compound; space group; case; method; remark; specific surface energy [J/m2]
Se1 Ti2; C2/m; (100) surface, t_film = 20.6 Å; r2SCAN+SOC; doubtful: it includes the strain energy of another functional's geometry; 1.01
K2PtCl6-type K2TiCl6; -; (111) surface, t_film = 16.9 Å; r2SCAN+rVV10; -; 0.16
Cd1 Hg1 Te2; Pnma; (001) surface, t_film = 12.1 Å; PET-OMAD-S (machine-learned potential); -; 0.26
Y6AsN2S2; C2/m; (110) surface, 15.9 Å film; r2SCAN+D3(BJ); -; 1.33
gamma-CuTi-type TiAg; -; (101) surface, t_film = 13.5 Å; r2SCAN; -; 1.83
Cu1 Hf4 P1; P4/mcc; (101) surface, t_film = 4.0 Å; BEEF-vdW; doubtful: it includes the strain energy of another functional's geometry; 1.84
Nb7 Ti1; I4/mmm; (100) surface, t_film = 4.6 Å; AM05; doubtful: it includes the strain energy of another functional's geometry; 2.36
Ga2 Pd2 Y1 Zn1; P-3m1; (10-10) surface, t_film = 11.0 Å; r2SCAN; -; 1.57